DFT results

| Crystal | Symmetry | Theory | Remark | Result |
|---|---|---|---|---|
| rhombohedral AcTl<sub>2</sub>CsBr<sub>6</sub> | #146 | r2SCAN+rVV10 | - | ΔE(VB1–VB2) 0.53 eV |
| monoclinic C<sub>12</sub>H<sub>10</sub>N<sub>2</sub>O<sub>5</sub>Pb | #9 | r2SCAN+rVV10 | - | electron DOS effective mass 8.6 m_e; conduction-band effective DOS at 300 K 6.4e+20 per cm³; energy of the next conduction band above the lowest one 0.00 eV; m<sub>h</sub>* 9.6 m_e; density-of-states mass m<sub>d</sub>* for holes 8.0 m_e; 300 K effective density of valence-band states N<sub>V</sub> 5.7e+20 per cm³ |
| monoclinic Cr<sub>3</sub>Mo<sub>2</sub>B<sub>4</sub> | #14 | r²SCAN | metallic, and in good metals electrons carry most of the heat | bulk/shear modulus ratio 1.58; speed of sound (longitudinal) 8.45 km s⁻¹; transverse speed of sound 4.95 km s⁻¹; v<sub>m</sub> 5.49 km s⁻¹; θ<sub>D</sub> 771 K; minimum phonon thermal conductivity 2.3 W m-1 K-1 |
| tetragonal Sn<sub>2</sub>RhNiSr | #129 | r²SCAN | - | Fermi-level density of states 0.43 per eV per atom |